Calculated properties

1. tetragonal Hg₂CdMgSe₄ (#121), -1.6% uniaxial strain along [100]: hybrid DFT (HSE06) calculated bandgap energy 1.05 eV